First-principles data

compound; space group; case; method; remark; result; measured
CdAu2GeTe4; Amm2; -; MACE-MPA-0 (machine-learned potential); -; "shear modulus (Hill average) 7.17 GPa; Young's modulus (Hill average) 20.18 GPa; Poisson's ratio (Hill average) 0.407; longitudinal speed of sound in a polycrystal 2.595 km/s; transverse speed of sound in a polycrystal 1.028 km/s; elastic Debye temperature 107.8 K"; -
AuCaAs; P-62m; -; PET-OMAD-S (machine-learned potential); -; "shear modulus (Hill average) 33.15 GPa; Young's modulus (Hill average) 87.19 GPa; energy relative to the P-6m2 structure -10.35 meV/atom; Poisson's ratio (Hill average) 0.315; longitudinal speed of sound in a polycrystal 3.811 km/s; transverse speed of sound in a polycrystal 1.981 km/s"; -
ReNb8; I4/mmm; -; GFN1-xTB (tight binding); -; "shear modulus (Hill average) 44.40 GPa; Young's modulus (Hill average) 116.1 GPa; elastic constant C11 145.1 GPa; elastic constant C12 73.70 GPa; elastic constant C13 77.78 GPa; elastic constant C33 154.8 GPa"; -
RhMg3O6; R-3; -; PET-OMat-S (machine-learned potential); -; "shear modulus (Hill average) 53.93 GPa; Young's modulus (Hill average) 141.8 GPa; elastic constant C11 210.1 GPa; elastic constant C12 92.83 GPa; elastic constant C13 90.79 GPa; elastic constant C33 181.3 GPa"; -
MoNbC2; P-6m2; -; MACE-MPA-0 (machine-learned potential); -; "shear modulus (Hill average) 113.0 GPa; Young's modulus (Hill average) 307.7 GPa; elastic constant C11 527.9 GPa; elastic constant C12 254.1 GPa; elastic constant C13 277.4 GPa; elastic constant C33 681.6 GPa"; -
CsGeBiI6; P312; -; PET-OMAD-S (machine-learned potential); -; "shear modulus (Hill average) 2.83 GPa; Young's modulus (Hill average) 7.68 GPa; elastic constant C11 15.70 GPa; elastic constant C12 8.79 GPa; elastic constant C13 7.51 GPa; elastic constant C33 7.91 GPa"; -
Ga2Fe3Cr3; Pmmm; -; MACE-MPA-0 (machine-learned potential); -; "shear modulus (Hill average) 65.95 GPa; Young's modulus (Hill average) 171.6 GPa; Poisson's ratio (Hill average) 0.301; longitudinal speed of sound in a polycrystal 5.487 km/s; transverse speed of sound in a polycrystal 2.930 km/s; elastic Debye temperature 419.8 K"; -
LuAgO2; P63/mmc; -; DFT-PBEsol; -; "shear modulus (Hill average) 32.46 GPa; Young's modulus (Hill average) 89.50 GPa; elastic constant C11 184.0 GPa; elastic constant C12 62.55 GPa; elastic constant C13 88.44 GPa"; -
LiLuF4; P2/c; -; SevenNet-0+D3(BJ) (machine-learned potential); -; "shear modulus (Hill average) 20.12 GPa; Young's modulus (Hill average) 56.21 GPa; energy relative to the I41/a structure 21.76 meV/atom; Poisson's ratio (Hill average) 0.397; longitudinal speed of sound in a polycrystal 4.313 km/s; transverse speed of sound in a polycrystal 1.782 km/s"; -
Fe4Pd4Pt5; I4/m; -; PET-OMat-S (machine-learned potential); -; "shear modulus (Hill average) 65.19 GPa; Young's modulus (Hill average) 175.0 GPa; elastic constant C11 247.1 GPa; elastic constant C12 164.6 GPa; elastic constant C13 155.1 GPa; elastic constant C33 227.7 GPa"; -
NiGe2; Fm-3m; -; PET-OMat-S (machine-learned potential); -; "shear modulus (Hill average) 24.22 GPa; Young's modulus (Hill average) 67.61 GPa; elastic constant C11 156.4 GPa; elastic constant C12 83.61 GPa; elastic constant C44 18.34 GPa; Poisson's ratio (Hill average) 0.396"; -
pyrite-type SiO2; Pa-3; -; DFT (LDA); -; "shear modulus (Hill average) 241.9 GPa; Young's modulus (Hill average) 586.9 GPa; elastic constant C11 685.9 GPa; elastic constant C12 167.9 GPa; elastic constant C44 231.2 GPa"; "SiO2 (amorphous, fused silica): shear modulus 31.4 GPa; SiO2 (amorphous, silica glass): Young's modulus 69 GPa (fibre)"
WZnCa2O6; R3; -; DFT-PBEsol; -; "shear modulus (Hill average) 51.24 GPa; Young's modulus (Hill average) 135.7 GPa; elastic constant C11 249.3 GPa; elastic constant C12 132.7 GPa; elastic constant C13 79.43 GPa"; -
In5TlCu2P4S4; I-42m; -; MACE-MPA-0 (machine-learned potential); -; "shear modulus (Hill average) 22.81 GPa; Young's modulus (Hill average) 60.97 GPa; elastic constant C11 84.22 GPa; elastic constant C12 54.57 GPa; elastic constant C13 52.63 GPa; elastic constant C33 73.73 GPa"; -
Ca2SrBaAs2O; I4mm; -; MACE-MPA-0+D3(BJ) (machine-learned potential); -; "shear modulus (Hill average) 33.39 GPa; Young's modulus (Hill average) 82.26 GPa; elastic constant C11 102.3 GPa; elastic constant C12 34.45 GPa; elastic constant C13 23.89 GPa; elastic constant C33 93.00 GPa"; -
CuPt6Fe; P4/mmm; -; PET-OMat-S (machine-learned potential); -; "shear modulus (Hill average) 72.29 GPa; Young's modulus (Hill average) 193.2 GPa; elastic constant C11 261.4 GPa; elastic constant C12 162.7 GPa; elastic constant C13 166.1 GPa; elastic constant C33 262.9 GPa"; -
Cu3KRb2Sb2; R-3m; -; MACE-MPA-0 (machine-learned potential); -; "shear modulus (Hill average) 6.00 GPa; Young's modulus (Hill average) 16.42 GPa; elastic constant C11 30.89 GPa; elastic constant C12 13.13 GPa; elastic constant C13 15.41 GPa; elastic constant C33 38.79 GPa"; -
PtNiHf6; Pm-3; -; PET-OMat-S (machine-learned potential); -; "shear modulus (Hill average) 27.25 GPa; Young's modulus (Hill average) 76.15 GPa; elastic constant C11 193.0 GPa; elastic constant C12 88.52 GPa; elastic constant C44 17.07 GPa; Poisson's ratio (Hill average) 0.397"; -
AlZn2Pt; P63/mmc; -; PET-OMat-S (machine-learned potential); -; "shear modulus (Hill average) 46.13 GPa; Young's modulus (Hill average) 122.5 GPa; elastic constant C11 210.0 GPa; elastic constant C12 106.4 GPa; elastic constant C13 65.78 GPa; elastic constant C33 180.3 GPa"; -
MnLaBaO4; I4mm; -; PET-OMat-S (machine-learned potential); -; "shear modulus (Hill average) 52.73 GPa; Young's modulus (Hill average) 133.8 GPa; elastic constant C11 198.4 GPa; elastic constant C12 56.20 GPa; elastic constant C13 74.90 GPa; elastic constant C33 100.6 GPa"; -
Cu3BeTe4; P-43m; -; SevenNet-0 (machine-learned potential); -; "shear modulus (Hill average) 3.32 GPa; Young's modulus (Hill average) 9.78 GPa; elastic constant C11 60.34 GPa; elastic constant C12 58.29 GPa; elastic constant C44 6.91 GPa; Poisson's ratio (Hill average) 0.472"; -
Fe14AlPb; Cmmm; on the lattice of Fe14AlGe; DFT (r2SCAN); doubtful; "shear modulus (Hill average) 55.48 GPa; Young's modulus (Hill average) 151.8 GPa; Poisson's ratio (Hill average) 0.368; longitudinal speed of sound in a polycrystal 5.490 km/s; transverse speed of sound in a polycrystal 2.508 km/s; elastic Debye temperature 368.1 K"; -
MnZnF4; P-1; -; PET-OMat-S (machine-learned potential); not the ground state; "shear modulus (Hill average) 28.04 GPa; Young's modulus (Hill average) 75.54 GPa; highest zone-centre vibration of the computed cell 460.6 cm⁻¹; energy relative to the Pnc2 order 1.351 meV/atom; Poisson's ratio (Hill average) 0.347; longitudinal speed of sound in a polycrystal 5.304 km/s"; -
Al4Ru5Nb; P4/mmm; -; PET-OMAD-S (machine-learned potential); -; "shear modulus (Hill average) 107.6 GPa; Young's modulus (Hill average) 275.7 GPa; elastic constant C11 342.2 GPa; elastic constant C12 148.7 GPa; elastic constant C13 140.6 GPa; elastic constant C33 344.2 GPa"; -